formula; space group; method; remark; result
GaS2; R3m; rev-vdW-DF2; the magnetic order is undecided; "maximum local magnetic moment 0.23 μB; saturation magnetisation μ_0M_s 0.06 T; absolute DOS spin polarization at EF 3 %; ferromagnetic stabilization energy relative to the lowest competing magnetic order 0.0 meV per magnetic atom"
Si5C2N4; P31m; Slack's formula on r2SCAN's elastic constants; -; Slack-model lattice thermal conductivity κL at room temperature 75.0 W/(m K)
Co2NbCe2; Immm; revTPSS; -; mean atomic volume 18.7 Å³/atom
Pd3CuO4; Pmna; r2SCAN+U; -; mean atomic volume 12.0 Å³/atom